Calculated properties

| Compound | Space group | Theory | Cross-section at the first peak of the Li K edge by the Bethe-Salpeter equation [Mb] |
|---|---|---|---|
| ordered Rb0.75Li0.25Br | No. 59 | the Bethe-Salpeter equation for an X-ray absorption spectrum (on r2SCAN's bands) | 13.8 |